Computed values

According to PBEsol, NaH (space group Fm-3m) has a theoretical band-gap energy of 3.6 eV.